First-principles data

compound; symmetry; functional; bulk modulus B0 [GPa]
CSiO4; F-43m, cubic; MACE-MPA-0 (machine-learned potential); 184